DFT results

## Rb₂TlTaO₄ [I4̄, tetragonal]
r²SCAN results
Rb 4p PDOS per atom integrated over occupied states: 6.0
mean energy of the filled rubidium 4p states measured from the valence band edge: -9.99 eV
Tl 6s PDOS per atom integrated over occupied states: 1.8
mean energy of the filled thallium 6s states measured from the valence band edge: -3.34 eV
Tl 6p PDOS per atom integrated over occupied states: 0.6
mean energy of the filled thallium 6p states measured from the valence band edge: -2.48 eV

## C14H14N2O5 [P-1]
r²SCAN+rVV10 results
N 2p PDOS per atom integrated over occupied states: 3.7
mean energy of the filled nitrogen 2p states measured from the valence band edge: -5.09 eV

## Li₆Fe₂O₇ [P1̄, triclinic]
r²SCAN+U results
Fe 3d PDOS per atom integrated over occupied states: 5.7
mean energy of the filled iron 3d states measured from the valence band edge: -5.17 eV
O 2p PDOS per atom integrated over occupied states: 5.2
mean energy of the filled oxygen 2p states measured from the valence band edge: -2.26 eV

## InSn₂S₄ [Cmmm, orthorhombic]
r²SCAN results
S 3p PDOS per atom integrated over occupied states: 4.6
centre of gravity of the occupied S 3p states with respect to the Fermi energy: -3.28 eV

## Cs₂CuCl₂F₄ [I4/mmm, tetragonal]
r²SCAN results
F 2p PDOS per atom integrated over occupied states: 5.7
mean energy of the filled fluorine 2p states measured from the valence band edge: -2.60 eV

## Ba₁₂Pt₂Bi₅ [C2/m, monoclinic]
r²SCAN+rVV10 results
Bi 6p PDOS per atom integrated over occupied states: 4.9
centre of gravity of the occupied Bi 6p states with respect to the Fermi energy: -1.86 eV

## C₁₀H₁₂F₆NO₂P [P1̄, triclinic]
r²SCAN+rVV10 results
O 2p PDOS per atom integrated over occupied states: 4.9
mean energy of the filled oxygen 2p states measured from the valence band edge: -4.76 eV
N 2p PDOS per atom integrated over occupied states: 2.9
mean energy of the filled nitrogen 2p states measured from the valence band edge: -6.64 eV
F 2p PDOS per atom integrated over occupied states: 5.6
mean energy of the filled fluorine 2p states measured from the valence band edge: -5.27 eV

## Rh4Pd2In2C [P4/mmm]
r²SCAN results
Rh 4d PDOS per atom integrated over occupied states: 8.1
centre of gravity of the occupied Rh 4d states with respect to the Fermi energy: -2.49 eV
Pd 4d PDOS per atom integrated over occupied states: 9.3
centre of gravity of the occupied Pd 4d states with respect to the Fermi energy: -2.70 eV
In 5s PDOS per atom integrated over occupied states: 1.1
centre of gravity of the occupied In 5s states with respect to the Fermi energy: -6.26 eV

## C₁₅H₁₁BrF₃NO₂S [P2₁, monoclinic]
r²SCAN+rVV10 results
F 2p PDOS per atom integrated over occupied states: 5.1
mean energy of the filled fluorine 2p states measured from the valence band edge: -6.24 eV

## SiTeSe [C2/m, monoclinic]
r²SCAN+rVV10 results
Si 3p PDOS per atom integrated over occupied states: 2.5
Te 5s PDOS per atom integrated over occupied states: 1.9
centre of gravity of the occupied Te 5s states with respect to the Fermi energy: -10.99 eV
Te 5p PDOS per atom integrated over occupied states: 4.1
centre of gravity of the occupied Te 5p states with respect to the Fermi energy: -2.44 eV
Se 4p PDOS per atom integrated over occupied states: 4.4

## Sc₅In₂Bi₂ [Cmce, orthorhombic]
r²SCAN+rVV10 results
Sc 3d PDOS per atom integrated over occupied states: 1.8
centre of gravity of the occupied Sc 3d states with respect to the Fermi energy: -1.76 eV
In 5s PDOS per atom integrated over occupied states: 1.2
centre of gravity of the occupied In 5s states with respect to the Fermi energy: -6.06 eV
In 5p PDOS per atom integrated over occupied states: 2.8
centre of gravity of the occupied In 5p states with respect to the Fermi energy: -2.09 eV

## V₂FeRu₃ [P4/mmm, tetragonal]
r²SCAN results
V 3d PDOS per atom integrated over occupied states: 3.8
centre of gravity of the occupied V 3d states with respect to the Fermi energy: -2.87 eV
Fe 3d PDOS per atom integrated over occupied states: 6.4
centre of gravity of the occupied Fe 3d states with respect to the Fermi energy: -3.86 eV
Ru 4d PDOS per atom integrated over occupied states: 7.3
centre of gravity of the occupied Ru 4d states with respect to the Fermi energy: -3.34 eV

## BiSnS₂Cl [C2/m, monoclinic]
r²SCAN+rVV10 results
Bi 6s PDOS per atom integrated over occupied states: 1.9
mean energy of the filled bismuth 6s states measured from the valence band edge: -11.06 eV
Bi 6p PDOS per atom integrated over occupied states: 2.2
Sn 5s PDOS per atom integrated over occupied states: 1.9
mean energy of the filled tin 5s states measured from the valence band edge: -5.59 eV
Sn 5p PDOS per atom integrated over occupied states: 1.5

## MnTiMoO₆ [P4₂nm, tetragonal]
r²SCAN+U results
O 2p PDOS per atom integrated over occupied states: 4.9
mean energy of the filled oxygen 2p states measured from the valence band edge: -3.69 eV

## TlAc₂CoO₆ [P4mm, tetragonal]
r²SCAN+U results
Tl 6s PDOS per atom integrated over occupied states: 0.7
mean energy of the filled thallium 6s states measured from the valence band edge: -5.86 eV
Tl 6p PDOS per atom integrated over occupied states: 0.7
mean energy of the filled thallium 6p states measured from the valence band edge: -3.22 eV
Co 3d PDOS per atom integrated over occupied states: 6.8
mean energy of the filled cobalt 3d states measured from the valence band edge: -4.36 eV

## Y2FeCoSi2 [P-4m2]
r²SCAN results
Si 3p PDOS per atom integrated over occupied states: 3.1
centre of gravity of the occupied Si 3p states with respect to the Fermi energy: -3.15 eV